DFT results

crystal; space group; theory; result
NaCu2MnBr6; No. 15; r2SCAN+U+rVV10; "Cu NQCC (absolute value) 13.8 MHz; highest NQR transition frequency for Cu 7.22 MHz; V_zz(Mn) -2.57 ×10²¹ V/m²; Mn quadrupolar asymmetry parameter η_Q 0.22; Mn NQCC (absolute value) 20.5 MHz; highest NQR transition frequency for Mn 6.10 MHz"
Na2CoGeO4; No. 31; r2SCAN+U; "Co NQCC (absolute value) 29.4 MHz; highest NQR transition frequency for Co 5.67 MHz; V_zz(Ge) -1.69 ×10²¹ V/m²; Ge quadrupolar asymmetry parameter η_Q 0.75; Ge NQCC (absolute value) 8.03 MHz; highest NQR transition frequency for Ge 1.27 MHz"
CuMgP2O7; No. 5; r2SCAN+U; "Mg NQCC (absolute value) 12.9 MHz; highest NQR transition frequency for Mg 3.83 MHz; V_zz(P) 6.20 ×10²¹ V/m²; P quadrupolar asymmetry parameter η_Q 0.21"
CaMg14Bi; No. 38; r²SCAN; "Bi NQCC (absolute value) 463 MHz; highest NQR transition frequency for Bi 74.0 MHz"